Within r2SCAN+rVV10, SrLa₂InO in P4/mmm is found to have a N_4d(EF) of Sr in states/(eV·Sr atom) of 0.39, a N_5d(EF) of La in states/(eV·La atom) of 0.73, a N_4f(EF) of La in states/(eV·La atom) of 0.077, a N_5s(EF) of In in states/(eV·In atom) of 0.001, a N_5p(EF) of In in states/(eV·In atom) of 0.031 and a N_2p(EF) of O in states/(eV·O atom) of 0.015.